{"formula": "CsNaTe", "sg": "P4/nmm, #129", "xc": "HSE06+D3", "enthalpy of formation [eV per atom]": -1.21}
{"formula": "Al₆Mn₆Tm", "sg": "Imm2, #44", "xc": "r²SCAN", "enthalpy of formation [eV per atom]": -0.31}
{"formula": "La₅SiTe₄", "sg": "I4/m, #87", "xc": "r²SCAN", "enthalpy of formation [eV per atom]": -1.69}
{"formula": "Hf₄MgN₅", "sg": "C2/m, #12", "xc": "r²SCAN", "enthalpy of formation [eV per atom]": -1.84}